Computed values

DFT (PBEsol) gives AsCa2O7V (Cm) ([100] axis strained by +1%, remaining dimensions unchanged) a static dielectric constant of 9.0.

DFT (PBEsol) predicts that Sr2OI2 (Ibam) (-1% biaxial strain in the (100) plane) has a static dielectric constant of 10.1.